rev-vdW-DF2 gives Al(Me-amd)(C2H5) adsorbed on Al/Cu-terminated θ-CuAl2(101) (Me-amd: N,N'-dimethylacetamidinate) a smallest bond length between Al of the adsorbate and Cu of the surface of 2.37 Å, a shortest bond from adsorbate Al to surface Al of 2.91 Å, a smallest bond length between N of the adsorbate and Al of the surface of 2.07 Å, a largest Al-C bond length inside the adsorbate of 2.47 Å, a largest C-C bond length inside the adsorbate of 1.53 Å and a largest Al-N bond length inside the adsorbate of 2.07 Å.

rev-vdW-DF2 predicts that Al(iPr-amd)I2 adsorbed on Al/Cu-terminated η2-CuAl(001) (axes b < c < a) (iPr-amd: N,N'-diisopropylacetamidinate) (remark: some starts fell apart, so it may be short-lived) has a smallest bond length between Al of the adsorbate and Cu of the surface of 2.31 Å, a shortest bond from adsorbate Al to surface Al of 3.15 Å, a smallest bond length between N of the adsorbate and Al of the surface of 2.02 Å, a smallest bond length between I of the adsorbate and Al of the surface of 2.85 Å, a largest C-C bond length inside the adsorbate of 1.54 Å and a largest C-N bond length inside the adsorbate of 1.50 Å.